AlMg6O8 [Fm-3m]
functional: PBEsol
density of states within about 0.4 eV of the Fermi level: 0.576 states/eV per atom

MoCo3 [I4/mmm], Fe substituting for Co (site 1 of 2), 6.67% Fe
functional: r2SCAN
density of states within about 0.4 eV of the Fermi level: 0.826 states/eV per atom
spin polarisation near the Fermi level: -27.67 %
net spin moment of the cell: 12.45 μB
largest spin moment on one atom: 2.664 μB

Zn7PdCa2 [P-4m2]
functional: r2SCAN
remark: doubtful
density of states within about 0.4 eV of the Fermi level: 0.372 states/eV per atom

Rh2CaBa3O9 [P-3m1], C dopant on an O site (C_O) (next to 1 Rh), 1 in 18
functional: r2SCAN
density of states within about 0.4 eV of the Fermi level: 0.270 states/eV per atom
spin polarisation near the Fermi level: -79.41 %
net spin moment of the cell: 6 μB
largest spin moment on one atom: 1.030 μB

Al2GdSi2 [P-3m1], neutral missing Al atom (v_Al), 30-atom cell
functional: PBEsol
density of states within about 0.4 eV of the Fermi level: 0.479 states/eV per atom
spin polarisation near the Fermi level: -43.63 %
net spin moment of the cell: 42.05 μB
largest spin moment on one atom: 6.977 μB

TiCu2Al3 [Pm], neutral Ti-on-Al antisite (site 1 of 3), 24-atom cell
functional: MS-B86bl
density of states within about 0.4 eV of the Fermi level: 0.460 states/eV per atom

AuPt3Sb8 [R-3], Si dopant on a Sb site (Si_Sb) (next to 1 Au, 2 Pt and 1 Sb), 1 in 16
functional: r2SCAN
density of states within about 0.4 eV of the Fermi level: 0.230 states/eV per atom

Ga5Co8Fe3 [R-3m]
functional: r2SCAN+rVV10
density of states within about 0.4 eV of the Fermi level: 0.482 states/eV per atom
spin polarisation near the Fermi level: -14.41 %
largest spin moment on one atom: 2.996 μB

CuAl2-type FeGe2, Hf dopant on a Fe site (Hf_Fe), 1 in 8
functional: WC
density of states within about 0.4 eV of the Fermi level: 0.558 states/eV per atom
spin polarisation near the Fermi level: -28.62 %
largest spin moment on one atom: 1.712 μB

BiPd3Ca2 [R-3m], Sr dopant on a Ca site (Sr_Ca), 25% Sr
functional: r2SCAN
density of states within about 0.4 eV of the Fermi level: 0.430 states/eV per atom

Nb5Si3 [Fmmm], Ir substituting for Si (10-fold site), 1 in 12
functional: HSE06
density of states within about 0.4 eV of the Fermi level: 0.335 states/eV per atom

AlMg3B8 [P6/mmm], neutral interstitial H (H_i), 48-atom cell
functional: SOGGA
density of states within about 0.4 eV of the Fermi level: 0.171 states/eV per atom

Y5SiSe5 [C2/m]
functional: PBEsol
density of states within about 0.4 eV of the Fermi level: 0.202 states/eV per atom

GaIn3S4Te2 [Cm], N dopant on a S site (N_S) (site 4 of 4), 1 in 12
functional: HSEsol
density of states within about 0.4 eV of the Fermi level: 0.085 states/eV per atom

Mo3Ta2 [I4/mmm], neutral Mo-on-Ta antisite defect (Mo_Ta), 25-atom cell
functional: r2SCAN
density of states within about 0.4 eV of the Fermi level: 0.495 states/eV per atom

Al8Fe4La [C2/m], Zn dopant on an Al site (Zn_Al) (10-fold site), 1 in 16
functional: PBEsol
density of states within about 0.4 eV of the Fermi level: 0.637 states/eV per atom
spin polarisation near the Fermi level: -30.58 %
net spin moment of the cell: 11.75 μB
largest spin moment on one atom: 1.629 μB

Al2MgBaSi [Imm2], neutral missing Al atom (v_Al) (4-fold site), 25-atom cell
functional: PBEsol
density of states within about 0.4 eV of the Fermi level: 0.360 states/eV per atom

Ca2PdZn4Si3 [P-4m2], Ag substituting for Zn (site 1 of 3), 1 in 12
functional: HSEsol
density of states within about 0.4 eV of the Fermi level: 0.269 states/eV per atom

Ga2PtRh3 [P2/m]
functional: r2SCAN
density of states within about 0.4 eV of the Fermi level: 0.663 states/eV per atom

Pt3IrBa2Ge4 [P-4m2], Sr dopant on a Ba site (Sr_Ba), 1 in 8
functional: BEEF-vdW
density of states within about 0.4 eV of the Fermi level: 0.565 states/eV per atom

BaZnIn4 [P21/m]
functional: HSE06
density of states within about 0.4 eV of the Fermi level: 0.361 states/eV per atom

GaPt5Mg [P4/mmm], As dopant on a Ga site (As_Ga), 1 in 4
functional: v2-sregTM
density of states within about 0.4 eV of the Fermi level: 0.693 states/eV per atom

ZrRhP [Pnma]
functional: TM
density of states within about 0.4 eV of the Fermi level: 0.278 states/eV per atom

fluorite-type Sn2Pt [Fm-3m]
functional: PBEsol
density of states within about 0.4 eV of the Fermi level: 0.373 states/eV per atom